We ran RPBE//r2SCAN+rVV10 on the reaction GaCl(g) → GaCl* (adsorption of a growth species) on clean (2×4)-reconstructed (001) surface of InP with mixed dimers (2.77 nm² cell) (remark: not checked against measurements; a bond of the slab itself opens) and found that its adsorbate binding energy E$_{b}$ (negative if bound) is -0.39 eV.
When AlCl3 on Cl- and NH-terminated β-Si3N4(0001) (6.0 and 6.0 per nm², respectively) (intact molecule, surface coverage 0.67 nm^-2) is calculated with ωB97M-V//r2SCAN+rVV10 (remark: not checked against measurements), the adsorption energy per half Al$_{2}$Cl$_{6}$ molecule consumed, free Al$_{2}$Cl$_{6}$ as reference is 0.17 eV.
We ran r2SCAN+rVV10 on rescaled rev-vdW-DF2 geometries on atomic B on the ferromagnetic Co(0001) surface (2.1 B atoms/nm², most stable site) (remark: the same calculation in rev-vdW-DF2 missed its lab check on pure metals) and found that its energy of adsorption per boron atom from BH$_{3}$ gas with 3/2 H$_{2}$ gas given off (negative for an exothermic process) is -0.05 eV.
We ran rev-vdW-DF2 on r2SCAN+rVV10 geometries on one Cl2 molecule on free-standing monolayer h-BN with a ten-atom hole (two fused rings) whose 8 rim atoms each carry one H (the relaxed defect's two sides differ, and one is called the upper) (remark: r2SCAN+rVV10 missed its lab check on the few such cases measured; the molecule can also react with the sheet) and found that its adsorption energy (in its physisorption well on the upper side, negative if bound) is -0.303 eV and its ΔE (in-pore well, vs. free gas) is -0.042 eV.